First-principles data

With PBE0-D3(BJ)//ωB97X-D3(BJ), we obtain for the gas-phase dissociative ionization e⁻ + SiCl4(NHMe2) → SiCl3(NHMe2)⁺ + Cl + 2 e⁻ (remark: not checked against measurements) a thermochemical threshold energy at 0 K of 9.17 eV.
Calculations on electron-impact cracking of SnClBr3 gas to SnClBr2⁺ + Br + 2e⁻ with PBE0-D3(BJ)//ωB97X-D3(BJ) (remark: not checked against measurements) yield a thermochemical threshold energy at 0 K of 11.33 eV.